DFT results

Crystal & Space group & Case & Functional & Remark & Result \\
\hline
Al$_{2}$O$_{3}$ & R$\bar{3}$c, no. 167 & α-Al2O3 structure type, uniaxial deformation normal to the (11$\bar{2}$0) plane, no Poisson relaxation & RPBE & past the first instability in r2SCAN & true stress at 15% elongation 33.6 GPa; true stress at 18% elongation 32.5 GPa \\
Mo & Im$\bar{3}$m, no. 229 & uniaxial strain ε$_{zz}$, z ⊥ (111), ε$_{xx}$ = ε$_{yy}$ = ε$_{xy}$ = 0 & GGA-PBEsol & - & true stress at 1.2% elongation 4.84 GPa; true stress at 3% elongation 11.2 GPa; true stress at 6% elongation 20.0 GPa; true stress at 9% elongation 27.0 GPa; true stress at 12% elongation 32.4 GPa \\
C & Fd-3m & in tension along [221], other stresses relaxed & r²SCAN & - & true stress at 13.8% elongation 91.0 GPa; true stress at 14.4% elongation 90.6 GPa; true stress at 15% elongation 87.0 GPa \\
HfO$_{2}$ & P2$_{1}$/c, no. 14 & baddeleyite, a < b < c, β = 100°, uniaxial strain perpendicular to (100), transverse lattice vectors fixed & r²SCAN & past the peak, where the crystal may have given way; past the first instability in r2SCAN & true stress at 12.8% elongation 21.7 GPa \\
AlRu & Pm$\bar{3}$m, no. 221 & tensile loading in the [221] direction, uniaxial stress state & GGA-PBEsol & past the first instability in r2SCAN & true stress at 15% elongation 25.7 GPa; true stress at 17.5% elongation 26.4 GPa; true stress at 20% elongation 26.4 GPa; true stress at 22.5% elongation 26.1 GPa; true stress at 25% elongation 25.8 GPa \\
MgO & Fm$\bar{3}$m, no. 225 & tensile loading in the [100] direction, uniaxial stress state & RPBE & - & true stress at 1% elongation 1.90 GPa; true stress at 2.5% elongation 4.32 GPa; true stress at 5% elongation 7.40 GPa; true stress at 7.5% elongation 9.53 GPa; true stress at 10% elongation 10.9 GPa \\
Ta & Im$\bar{3}$m, no. 229 & relaxed [111] tensile loading at a fixed hydrostatic pressure of −2 GPa, stress and strain measured from equilibrium at that pressure & GGA-PBEsol & past the first instability in r2SCAN & true stress at 20% elongation 21.5 GPa; true stress at 22.5% elongation 23.6 GPa; true stress at 25% elongation 25.3 GPa; true stress at 27.5% elongation 26.8 GPa; true stress at 30% elongation 28.1 GPa; true stress at 32.5% elongation 28.7 GPa \\
InP & F$\bar{4}$3m, no. 216 & pulled along [111] under a steady isostatic pressure of 8 GPa, otherwise free to deform, stress and strain zeroed after pressurization & GGA-PBEsol & - & true stress at 15% elongation 17.4 GPa; true stress at 17.5% elongation 19.4 GPa; true stress at 20% elongation 20.7 GPa; true stress at 22.5% elongation 21.4 GPa; true stress at 25% elongation 21.6 GPa; true stress at 27.5% elongation 21.3 GPa \\
O$_{2}$Si & P3$_{1}$21, no. 152 & α-quartz type, under purely uniaxial tensile stress along [0001] & GGA-PBEsol & - & true stress at 10.6% elongation 9.60 GPa; true stress at 11.2% elongation 10.4 GPa; true stress at 12.5% elongation 12.2 GPa; true stress at 15% elongation 15.8 GPa; true stress at 17.5% elongation 19.7 GPa; true stress at 20% elongation 24.0 GPa \\
GaN & P6$_{3}$mc, no. 186 & hexagonal wurtzite, uniaxial [2$\bar{1}$$\bar{1}$0] tension superimposed on a constant hydrostatic tensile preload of 2 GPa, other stresses relaxed, stress and strain zeroed after preloading & r²SCAN & - & true stress at 30% elongation 37.3 GPa \\
NTa & P$\bar{6}$m2, no. 187 & WC-type phase, uniaxially strained normal to (0001), no Poisson relaxation & r²SCAN & - & true stress at 1.2% elongation 9.97 GPa; true stress at 3% elongation 23.7 GPa; true stress at 6% elongation 43.5 GPa; true stress at 9% elongation 60.2 GPa; true stress at 12% elongation 74.2 GPa \\
NTi & Fm$\bar{3}$m, no. 225 & tensile loading in the [111] direction, uniaxial stress state & RPBE & past the first instability in r2SCAN & true stress at 17.5% elongation 60.6 GPa; true stress at 20% elongation 67.2 GPa; true stress at 22.5% elongation 73.1 GPa; true stress at 25% elongation 78.4 GPa; true stress at 27.5% elongation 83.1 GPa; true stress at 30% elongation 87.1 GPa \\